Within r²SCAN+rVV10, a shorted capacitor of polar (Pca21) Hf0.5Zr0.5O2 (111) between Pt(111) electrodes (6 cation planes thick, ordered alloy, fcc Pt strained to fit the film, abrupt single-domain model, polarization counted from cubic fluorite, polarized from bottom to top, with one O vacancy just above cation plane 4 from the bottom (by its place in the cubic fluorite), on a site that is fourfold in the bulk, one per 45 Å², neutral cell) (remark: not checked against measurements; an electrode reconstructed) is found to have a distance between the vacant site and its nearest Zr neighbour in the relaxed structure of 2.37 Å, a distance between the vacant site and its nearest O neighbour in the relaxed structure of 2.28 Å and a distance between the vacant site and its nearest Hf neighbour in the relaxed structure of 2.30 Å.

a shorted capacitor of polar (Pca21) Hf0.5Zr0.5O2 (001) between Zr-ended ZrB2(0001) electrodes (8 cation planes thick, ordered alloy, AlB2-type ZrB2 strained to fit the film, abrupt single-domain model, polarization counted from cubic fluorite, polarized from bottom to top, with one O moved from the film's outermost layer into the electrode at the bottom interface, one per 79 Å², neutral cell) was studied in r²SCAN+rVV10 (remark: not checked against measurements; the film became distorted at an interface), where its distance between the vacant site and its nearest Zr neighbour in the relaxed structure equals 2.15 Å, its distance between the vacant site and its nearest O neighbour in the relaxed structure equals 2.59 Å, its distance between the vacant site and its nearest Hf neighbour in the relaxed structure equals 2.11 Å, its relaxed d_min(O–Zr) for the moved O equals 1.99 Å and its relaxed d_min(O–B) for the moved O equals 1.44 Å.

the short-circuited TaN(111)/Pca2_1-Hf0.5Zr0.5O2(001)/TaN(111) heterostructure with each electrode terminated by its Ta plane (8 cation planes thick, ordered alloy, rock-salt TaN strained to fit the film, abrupt single-domain model, polarization counted from cubic fluorite, polarized from bottom to top, with one O moved from the film's outermost layer into the electrode at the top interface, one per 79 Å², neutral cell) was studied in r²SCAN+rVV10 (remark: not checked against measurements; an electrode reconstructed; the defect may be spread over several sites), where its distance between the vacant site and its nearest Zr neighbour in the relaxed structure equals 1.80 Å, its distance between the vacant site and its nearest N neighbour in the relaxed structure equals 2.73 Å and its distance between the vacant site and its nearest Hf neighbour in the relaxed structure equals 2.23 Å.